Computed values

Compound	Space group	System	Functional	Workfunction [eV]
B2 TiRu	Pm-3m	(111) surface, ending in half a plane of Ru over Ti	r2SCAN meta-GGA	3.83
Ge3Si	P-4m2	(101) surface, ending in half a plane of Ge over GeSi	r2SCAN meta-GGA	4.83